DFT results

With rev-vdW-DF2, we obtain for CH2CCHC on Ni(111) a nearest surface Ni distance from adsorbate C of 1.83 angstrom, a maximum C-C bond length within the adsorbate of 1.44 angstrom and an adsorbate C–H bond length of 1.10 angstrom.

With r2SCAN+rVV10, we obtain for acetone adsorbed on bare NiAl(110) (molecular adsorption, coverage 1.08 nm⁻²) a minimum C-Ni distance between adsorbate C and surface Ni of 1.96 angstrom, a minimum O-Al distance between adsorbate O and surface Al of 1.92 angstrom and a largest adsorption-induced change in C-O bond length of 0.270 angstrom.